Computed values

compound; system; method; remark; Si 2p binding energy shift with respect to the pristine bulk [eV]
diamond cubic Si; selenium substitutional, charge 0, atom: Si with 3 Si at 2.34 Å and 1 Se at 2.51 Å, 2.5 Å from the defect; HSE06 ΔSCF on r2SCAN geometries; "such values missed their lab check; one k-point can split like atoms by about 0.3 eV; the frozen core may make Si's shifts 10 to 20% too large"; 0.18